Simulation summary

| formula | case | method | remark | result |
|---|---|---|---|---|
| the reaction CH2CHCHO* → CH2CHCO* + H* on Ru(0001) | - | harmonic transition-state theory on RPBE//rev-vdW-DF2 | - | log10 of the forward rate constant in s⁻¹ (200 °C) 11.2; log10 of the forward rate constant in s⁻¹ (300 °C) 11.5; log10 of the forward rate constant in s⁻¹ (400 °C) 11.7; log10 of the backward rate constant in s⁻¹ (300 °C, per site at unit coverages) 8.3; log10 of the reaction probability per collision from the gas (300 °C) 0.0 |
| Si₂H₆(ads) → 2 SiH₃(ads) on Mo(110) with 5.3 preadsorbed Cl atoms per nm² | periodic surface cell of 1.12 square nanometres | harmonic transition-state theory on RPBE//rev-vdW-DF2 | an adsorbate has partly split; it may split as it lands; the layer rearranges into a higher form than its reference, and a lower one may exist | log10 of the forward rate constant in s⁻¹ (200 °C) 8.3; log10 of the forward rate constant in s⁻¹ (300 °C) 9.1; log10 of the forward rate constant in s⁻¹ (400 °C) 9.7 |
| C₂H₂(ads) → 2 CH(ads) on Rh(111) with 15.9 preadsorbed Zn atoms per nm² | periodic surface cell of 1.01 square nanometres | harmonic transition-state theory on optB88-vdW//rev-vdW-DF2 | the same calculation in rev-vdW-DF2 missed its lab check on clean surfaces' barriers; the saddle has no imaginary mode on a rigid slab | log10 of the forward rate constant in s⁻¹ (200 °C) -11.1; log10 of the forward rate constant in s⁻¹ (300 °C) -6.9; log10 of the forward rate constant in s⁻¹ (400 °C) -4.0; log10 of the backward rate constant in s⁻¹ (300 °C, per site at unit coverages) 10.2; log10 of the reaction probability per collision from the gas (300 °C) -18.6 |
| elementary step AlHF₂* + * → AlF₂* + H* on Ir(111) | - | harmonic transition-state theory on optB88-vdW//rev-vdW-DF2 | the same calculation in rev-vdW-DF2 missed its lab check on barriers; a bond is so stretched that an adsorbate may be little more than its pieces; no saddle was found on the path | log10 of the forward rate constant in s⁻¹ (200 °C) 11.6; log10 of the forward rate constant in s⁻¹ (300 °C) 12.0; log10 of the forward rate constant in s⁻¹ (400 °C) 12.3 |
| dissociation of adsorbed CH₃C(CH)OH into CH₃C(CH)O* and H* on Al-terminated RuAl(100) | - | harmonic transition-state theory on optB88-vdW//rev-vdW-DF2 | the same calculation in rev-vdW-DF2 missed its lab check on barriers | log10 of the forward rate constant in s⁻¹ (200 °C) 9.7; log10 of the forward rate constant in s⁻¹ (300 °C) 10.2; log10 of the forward rate constant in s⁻¹ (400 °C) 10.5; log10 of the backward rate constant in s⁻¹ (300 °C, per site at unit coverages) -0.1 |
| the reaction CH3C(C)CH3* → CH3C(C)CH2* + H* on Si-terminated TaSi2(10-12) | - | harmonic transition-state theory on r2SCAN+rVV10//rev-vdW-DF2 | the same calculation in rev-vdW-DF2 missed its lab check on barriers | log10 of the forward rate constant in s⁻¹ (200 °C) 6.9; log10 of the forward rate constant in s⁻¹ (300 °C) 8.1; log10 of the forward rate constant in s⁻¹ (400 °C) 8.9 |
| Br transfer to the surface (TiBr₄* → TiBr₃* + Br*) on the Si-terminated C54-TiSi₂(111) slab with a preadsorbed Si adlayer of 8.8 atoms nm⁻² | periodic surface cell of 1.36 square nanometres | harmonic transition-state theory on rev-vdW-DF2 | this method missed its lab check on clean surfaces' barriers; may be too fast, as any rise to the separated fragments isn't counted | log10 of the forward rate constant in s⁻¹ (200 °C) 9.3; log10 of the forward rate constant in s⁻¹ (300 °C) 9.9; log10 of the forward rate constant in s⁻¹ (400 °C) 10.3; log10 of the reaction probability per collision from the gas (300 °C) -1.3 |
| the reaction Nb(CH3)3Cl2* → Nb(CH3)3Cl* + Cl* on Si-terminated NbSi2(10-12) | - | harmonic transition-state theory on RPBE//rev-vdW-DF2 | the barrier may be too low, as DFT didn't follow the whole path; the reactant is unbound in this method, so this means little | log10 of the forward rate constant in s⁻¹ (200 °C) 11.7; log10 of the forward rate constant in s⁻¹ (300 °C) 12.0; log10 of the forward rate constant in s⁻¹ (400 °C) 12.3 |
| *NH₃ + *O → *NH₂ + *OH on W(110) | - | harmonic transition-state theory on optB88-vdW//rev-vdW-DF2 | the same calculation in rev-vdW-DF2 missed its lab check on barriers; a lower minimum lies just before the saddle | log10 of the forward rate constant in s⁻¹ (200 °C, per site at unit coverages) 2.6; log10 of the forward rate constant in s⁻¹ (300 °C, per site at unit coverages) 4.3; log10 of the forward rate constant in s⁻¹ (400 °C, per site at unit coverages) 5.5 |
| the reaction Mo((CH3)3CNH)(NH)* + H* → Mo(NH)* + (CH3)3CNH2* on Mo/N-terminated β-Mo2N(001) | - | harmonic transition-state theory on optB88-vdW//rev-vdW-DF2 | the same calculation in rev-vdW-DF2 missed its lab check on barriers; only an estimate, as no saddle converged | log10 of the forward rate constant in s⁻¹ (200 °C, per site at unit coverages) -10.8; log10 of the forward rate constant in s⁻¹ (300 °C, per site at unit coverages) -6.7; log10 of the forward rate constant in s⁻¹ (400 °C, per site at unit coverages) -3.7 |
| N₂* → 2 N* on Si-terminated tetragonal MoSi₂(112) | - | harmonic transition-state theory on optB88-vdW//rev-vdW-DF2 | the same calculation in rev-vdW-DF2 missed its lab check on barriers; the surface itself rearranges | log10 of the forward rate constant in s⁻¹ (200 °C) -1.4; log10 of the forward rate constant in s⁻¹ (300 °C) 0.4; log10 of the forward rate constant in s⁻¹ (400 °C) 1.7; log10 of the backward rate constant in s⁻¹ (300 °C, per site at unit coverages) -11.8; log10 of the reaction probability per collision from the gas (300 °C) -11.5 |
| CH₃C(CH)NC(CH₃)(O)NC(CH₂)CH₂(a) → CH₃C(CH)NC(CH₃)O(a) + CH₂C(CH₂)N(a) on the copper (111) surface | - | harmonic transition-state theory on r2SCAN+rVV10//rev-vdW-DF2 | the same calculation in rev-vdW-DF2 missed its lab check on barriers | log10 of the forward rate constant in s⁻¹ (200 °C) 9.0; log10 of the forward rate constant in s⁻¹ (300 °C) 9.8; log10 of the forward rate constant in s⁻¹ (400 °C) 10.3; log10 of the backward rate constant in s⁻¹ (300 °C, per site at unit coverages) 5.0 |
| dissociation of adsorbed SiCl₂F₂ into SiClF₂* and Cl* on Si-terminated CoSi₂(111) | - | harmonic transition-state theory on optB88-vdW//rev-vdW-DF2 | the same calculation in rev-vdW-DF2 missed its lab check on barriers | log10 of the forward rate constant in s⁻¹ (200 °C) 0.3; log10 of the forward rate constant in s⁻¹ (300 °C) 2.4; log10 of the forward rate constant in s⁻¹ (400 °C) 3.9; log10 of the backward rate constant in s⁻¹ (300 °C, per site at unit coverages) -2.9; log10 of the reaction probability per collision from the gas (300 °C) -10.4 |